KCsSiF6 (F-43m) | DFT-PBE | theoretical density 2.99 g/cm³ | energy relative to the most stable decomposition products 37 meV atom⁻¹ | E_coh per atom 4.57 eV atom⁻¹
Fe5Li2S8 (P1) | DFT (r2SCAN) | theoretical density 2.97 g/cm³ | energy relative to the most stable decomposition products 17 meV atom⁻¹ | E_coh per atom 4.07 eV atom⁻¹
AuAgS (P4_122) | DFT (r2SCAN) | theoretical density 7.38 g/cm³ | energy relative to the most stable decomposition products 17 meV atom⁻¹ | E_coh per atom 3.17 eV atom⁻¹ [measured: AuAgS (petrovskaite): density 9.44 g/cm³ (X-ray density)]
AgCs3Cl4 (P-4m2) | r2SCAN+rVV10 | theoretical density 4.21 g/cm³ | energy relative to the most stable decomposition products 22 meV atom⁻¹ | E_coh per atom 3.25 eV atom⁻¹
NaCaP (F-43m) | DFT (r2SCAN) | theoretical density 2.03 g/cm³ | energy relative to the most stable decomposition products -47 meV atom⁻¹ | E_coh per atom 3.19 eV atom⁻¹
monoclinic molybdenum dioxide (P2_1/c) | DFT-PBEsol | theoretical density 6.53 g/cm³ | density of states at the Fermi energy 0.18 per eV per atom [measured: density 6.44 g/cm³ (monoclinic)]
Au2Ba (P6/mmm) | DFT (r2SCAN) | theoretical density 10.36 g/cm³ | E_coh per atom 3.78 eV atom⁻¹ | density of states at the Fermi energy 0.29 per eV per atom
CuAlSi2N4 (Pc) | DFT (r2SCAN) | theoretical density 4.26 g/cm³ | energy relative to the most stable decomposition products 85 meV atom⁻¹ | E_coh per atom 5.57 eV atom⁻¹
MgLu2S4 (Fd-3m) | DFT-PBE | theoretical density 5.01 g/cm³ | energy relative to the most stable decomposition products -11 meV atom⁻¹ | E_coh per atom 5.03 eV atom⁻¹
Sc2TiB5C (Amm2) | r2SCAN+rVV10 | theoretical density 4.12 g/cm³ | E_coh per atom 6.76 eV atom⁻¹ | density of states at the Fermi energy 0.179 per eV per atom
TaThB4 (Cmmm) | DFT (r2SCAN) | theoretical density 10.77 g/cm³ | energy relative to the most stable decomposition products 41 meV atom⁻¹ | E_coh per atom 7.10 eV atom⁻¹ | density of states at the Fermi energy 0.21 per eV per atom
CsFeC2O6 (P-3) | DFT (r2SCAN) | theoretical density 3.44 g/cm³ | E_coh per atom 5.37 eV atom⁻¹
sodium hydrogen sulfate (Cc) | r2SCAN+rVV10 | theoretical density 2.41 g/cm³ | energy relative to the most stable decomposition products 9 meV atom⁻¹ | E_coh per atom 4.21 eV atom⁻¹ [measured: NaHSO4 (P-1): cohesive energy 651.4 kcal/mol (standard atomization enthalpy); NaHSO4 (triclinic, P-1): density 2.435 g/cm³]
YLi2RbF6 (C2/m) | DFT (r2SCAN) | theoretical density 4.00 g/cm³ | E_coh per atom 4.95 eV atom⁻¹
CeTa2B6 (Immm) | DFT-PBE | theoretical density 9.41 g/cm³ | energy relative to the most stable decomposition products 122 meV atom⁻¹ | E_coh per atom 7.05 eV atom⁻¹ | density of states at the Fermi energy 0.64 per eV per atom
SnMnCs2Te4 (Fddd) | r2SCAN+rVV10 | theoretical density 4.81 g/cm³ | energy relative to the most stable decomposition products 4 meV atom⁻¹ | E_coh per atom 3.14 eV atom⁻¹